{"compound": "ordered Mg₀.₂Cd₀.₈S", "space_group": "R3m, no. 160", "method": "B1WC", "calculated min. direct gap [eV]": 2.272}
{"compound": "CrB-type yttrium monosilicide", "method": "HISS", "lowest optical-branch frequency at the BZ center (negative for an imaginary mode) [cm⁻¹]": 159.1}
{"compound": "Cd₃ZnSe₃Te", "space_group": "Cm, no. 8", "system": "+1.5% uniaxial deformation along [100]", "method": "Stillinger-Weber (force field)", "E(ε) − E(0) [meV atom⁻¹]": 1.424, "uniaxial normal stress (compression negative) [GPa]": 1.105}
{"compound": "CdHgZn2S4", "space_group": "R3m", "system": "-4.5% uniaxial strain along [11-20]", "method": "Stillinger-Weber (force field)", "lowest optical-branch frequency at the BZ center (negative for an imaginary mode) [cm⁻¹]": 45.96}
{"compound": "ScAlRh2", "space_group": "Immm", "method": "GGA-PBEsol", "ρ_calc [g/cm³]": 7.921, "avg. NN distance rNN [Å]": 2.664, "mean nearest-neighbour (NN) distance of aluminum for a coordination number of 8 [Å]": 2.664}
{"compound": "titanium niobium carbide Ti₇NbC₄", "space_group": "R3m, no. 160", "method": "DFT-LDA", "E_f [eV atom⁻¹]": -0.7}
{"compound": "Zn₂Hf₂SO₅", "space_group": "P1, no. 1", "method": "MACE-MPA-0 (machine-learned potential)", "remark": "doubtful", "mixing energy relative to ZnHfO₃ and ZnHfS₃ in the R3c structure [meV atom⁻¹]": 30.08}
{"compound": "strontium cadmium silicide SrCdSi", "space_group": "I4̄m2, no. 119", "method": "GGA-PBEsol", "B0 [GPa]": 50}
{"compound": "BaPbHgO₂Br₂", "space_group": "Cm, no. 8", "method": "GGA-PBEsol", "GH [GPa]": 14.70, "Hill-averaged Young's modulus [GPa]": 38.68, "Poisson's ratio νH in the Hill approximation": 0.316, "polycrystalline longitudinal elastic wave velocity vl [km/s]": 2.753, "polycrystalline transverse sound velocity [km/s]": 1.428}
{"compound": "Au2CS3", "space_group": "P21/m", "method": "rVV10", "lowest optical-branch frequency at the BZ center (negative for an imaginary mode) [cm⁻¹]": 17.17}
{"compound": "Na₂Li₂SSe", "space_group": "P4mm, no. 99", "method": "HSE", "calculated min. direct gap [eV]": 3.730}
{"compound": "intermetallic TiNb₅", "space_group": "Cmmm, no. 65", "system": "under an applied pressure of 7.5 GPa", "method": "MACE-MPA-0 (machine-learned potential)", "cell volume per atom [Å³/atom]": 17}
{"compound": "lime (calcium oxide)", "method": "rev-vdW-DF2", "highest zone-center phonon frequency of the computed cell [cm⁻¹]": 388.4}
{"compound": "lead manganese fluoride PbMnF₆", "space_group": "R3̄m, no. 166", "method": "PET-OMat-S (machine-learned potential)", "remark": "without LO-TO splitting", "highest optical phonon frequency at Γ [cm⁻¹]": 565}
{"compound": "InGa2As3", "space_group": "C222", "method": "r²SCAN", "ρ_calc [g/cm³]": 5.395, "avg. NN distance rNN [Å]": 2.493, "unit-cell edge length a [Å]": 5.810, "cell length b [Å]": 17.42, "unit cell dimension c [Å]": 5.827, "average distance from the As site to its 4 nearest neighbors [Å]": 2.520}
{"compound": "TlGeSbBr6", "space_group": "P312", "method": "vdW-DF2", "remark": "doubtful: it relaxed to a cell whose proportions differ from the given one's by over 8%", "cell volume per atom [Å³/atom]": 37}
{"compound": "Ta₂GaC MAX phase", "space_group": "P6₃/mmc, no. 194", "system": "-1.2% uniaxial deformation along [11̄00]", "method": "r²SCAN", "cell volume per atom [Å³/atom]": 14}
{"compound": "strontium lanthanum oxide SrLaO₄", "space_group": "Cm, no. 8", "system": "+1.5% (100) biaxial strain", "method": "HSE", "cell volume per atom [Å³/atom]": 17}
{"compound": "strontium gold zinc germanide SrAuZn₂Ge", "space_group": "I4mm, no. 107", "method": "WC", "N(E) within ~0.2 eV of EF [states/eV per atom]": 0.312}
{"compound": "Be6S5O", "space_group": "P31m", "system": "+1.6% biaxial strain in the (0001) plane, other dimensions held", "method": "r2SCAN+D3(BJ)", "E(ε) − E(0) [meV atom⁻¹]": 5.690, "average of the two in-plane principal stresses (tension taken as positive) [GPa]": 4.313}
{"compound": "Ge₃C", "space_group": "P6₃mc, no. 186", "method": "GGA-PBEsol", "Debye temperature from elastic constants [K]": 379.8}
{"compound": "Ge2Sn", "space_group": "P4/nmm", "method": "DFT-LDA", "N(E) within ~0.2 eV of EF [states/eV per atom]": 0.491}
{"compound": "Fe3Si", "space_group": "Fm-3m", "system": "-2.4% uniaxial strain along [001], other dimensions held", "method": "HSE", "remark": "doubtful", "E(ε) − E(0) [meV atom⁻¹]": -25.37, "uniaxial normal stress (compression negative) [GPa]": 4.790}
{"compound": "Ga₂AlP₂As", "space_group": "P3̄m1, no. 164", "system": "at the lattice parameters of In₂AlP₂As", "method": "GGA-PBEsol", "lowest optical-branch frequency at the BZ center (negative for an imaginary mode) [cm⁻¹]": -57.05}
{"compound": "intermetallic La₇In", "space_group": "Fm3̄m, no. 225", "system": "+4.5% uniaxial deformation along [110]", "method": "HISS", "N(E) within ~0.2 eV of EF [states/eV per atom]": 1.148, "E(ε) − E(0) [meV atom⁻¹]": 3.854, "uniaxial normal stress (compression negative) [GPa]": 0.916}
{"compound": "molybdenum mononitride", "space_group": "R3m, no. 160", "method": "optB88-vdW", "N(E) within ~0.2 eV of EF [states/eV per atom]": 0.428, "mean magnitude of the group velocity on the Fermi surface [10⁵ m/s]": 5.961}
{"compound": "Zr2CSb", "space_group": "P63/mmc", "method": "HSE", "cell volume per atom [Å³/atom]": 18}
{"compound": "Be₂Cd₂SeTe₃", "space_group": "Amm2, no. 38", "method": "r²SCAN", "remark": "without LO-TO splitting", "highest optical phonon frequency at Γ [cm⁻¹]": 456}
{"compound": "NaLiAl2Te4", "space_group": "I-4", "method": "PET-OMAD-S+D3(BJ) (machine-learned potential)", "E_f [eV atom⁻¹]": -0.6}
{"compound": "chalcopyrite-type NaPN₂", "method": "r²SCAN", "E_f [eV atom⁻¹]": -0.8}
{"compound": "ZrRuSi2", "space_group": "R-3m", "method": "HSE", "remark": "without LO-TO splitting", "highest optical phonon frequency at Γ [cm⁻¹]": 389}
{"compound": "tantalum platinum boride Ta₃PtB₄", "space_group": "Pmmm, no. 47", "method": "r²SCAN", "N(E) within ~0.2 eV of EF [states/eV per atom]": 0.371}